MgIrRuCoC (No. 25) ((4,4) superlattice) was studied in PBEsol, where its electronic DOS in a window of about ±0.4 eV centered on the Fermi energy equals 0.824 states/eV per atom.
Cr6CoRh (No. 115) ((2,2) superlattice) was studied in r2SCAN (remark: doubtful), where its electronic DOS in a window of about ±0.4 eV centered on the Fermi energy equals 0.899 states/eV per atom, its spin polarisation near the Fermi level equals 13.52 % and its largest atomic spin magnetic moment equals 2.268 μ_B.
Within r2SCAN, NbAgIrCu (Pmmm) is found to have an electronic DOS in a window of about ±0.4 eV centered on the Fermi energy of 0.759 states/eV per atom.
La2Ni2SnSiN2 (No. 99) ((1,1) superlattice) was studied in HSE06, where its electronic DOS in a window of about ±0.4 eV centered on the Fermi energy equals 0.314 states/eV per atom.
Within PBEsol, FePtCo2Mn8 (Pm) (remark: doubtful) is found to have an electronic DOS in a window of about ±0.4 eV centered on the Fermi energy of 1.185 states/eV per atom, a spin polarisation near the Fermi level of 8.22 % and a largest atomic spin magnetic moment of 1.935 μ_B.
Hf2ZrTiN2 (No. 6) ((1,1) superlattice) was studied in SG4, where its electronic DOS in a window of about ±0.4 eV centered on the Fermi energy equals 0.745 states/eV per atom.
TiZnMg2 (No. 123) was studied in TASK, where its electronic DOS in a window of about ±0.4 eV centered on the Fermi energy equals 0.672 states/eV per atom.
Y4AlGaSn4 (No. 59) ((2,2) superlattice) was studied in r2SCAN, where its electronic DOS in a window of about ±0.4 eV centered on the Fermi energy equals 0.448 states/eV per atom.
Cr4Fe2AlGa (Pmmm) (1 + 1 superlattice) was studied in rSCAN, where its electronic DOS in a window of about ±0.4 eV centered on the Fermi energy equals 0.734 states/eV per atom.
Fe3AlSiGe (No. 123) ((1,1) superlattice) was studied in LDA, where its electronic DOS in a window of about ±0.4 eV centered on the Fermi energy equals 0.677 states/eV per atom.
Within HSE06, CrB-type NiB is found to have an electronic DOS in a window of about ±0.4 eV centered on the Fermi energy of 0.196 states/eV per atom, a modulus of rigidity (Hill average) of 123.2 GPa, a Hill-averaged Young's modulus of 322.4 GPa, a ν_VRH of 0.309, a vL (polycrystal) of 7.771 km s⁻¹ and a S-wave velocity of the polycrystalline material of 4.088 km s⁻¹.
Within r²SCAN+rVV10, Hf3Zr3CN (No. 143) ((1,1) superlattice) is found to have an electronic DOS in a window of about ±0.4 eV centered on the Fermi energy of 0.668 states/eV per atom.